DFT results

1. CoSiTe4 in P1: r2SCAN+rVV10 mean atomic volume 26.5 Å³ per atom